Compound	System	Theory	Remark	Result
thermal ALD of TiN on N/Ti-terminated TiN(100) from TiCpCl3, then (CH3)3CNH2	doses: 10 Pa for 2 s then 100 Pa for 10 s, with 5 s purges	a mean-field microkinetic model on r²SCAN+rVV10//rev-vdW-DF2 (worse than guessing on published processes)	this model missed its lab check; the model lacks some of a nitride's states, so a lack of growth may be false; the model has no sink for the precursor's carbon, so any that stays limits growth; no growth of TiN; that may be false, as this functional puts deposition too far uphill	net N growth per cycle (100 °C) 0.00 atoms/nm²; net Ti growth per cycle (100 °C) 0.00 atoms/nm²; net N growth per cycle (200 °C) 0.00 atoms/nm²; net Ti growth per cycle (200 °C) 0.00 atoms/nm²
thermal ALD of TaN on N-terminated ε-TaN(10-11) from TaBr5, then H2, then NH3	doses: 10 Pa for 2 s then 100 Pa for 10 s then 100 Pa for 10 s, with 5 s purges	a mean-field microkinetic model on rev-vdW-DF2 (worse than guessing on published processes)	this model missed its lab check; the model lacks some of a nitride's states, so a lack of growth may be false; no growth of TaN; that may be false, as this functional puts deposition too far uphill; the amount may depend on the film's assumed reach	net N growth per cycle (300 °C) 0.00 atoms/nm²; net Ta growth per cycle (300 °C) 0.00 atoms/nm²; net N growth per cycle (400 °C) -0.090 atoms/nm²; net Ta growth per cycle (400 °C) -0.090 atoms/nm²